Simulation summary

compound  case  theory  shortest Hf_ads–Ru_surf bond distance [Å]
Hf(OEt)4 adsorbed on bare Ru(0001)  coverage 0.63 per nm², intact  rev-vdW-DF2  2.62